DFT results

[PBE] Y2ScInN4 (Pmmm): polycrystalline transverse sound velocity = 4.297 km/s, θ_D from elastic constants = 592.8 K
[PBE] ordered AlP₀.₅As₀.₅ (No. 160), biaxially strained by +1% in the (0001) plane, cell otherwise fixed: theoretical VBM–CBM gap = 1.45 eV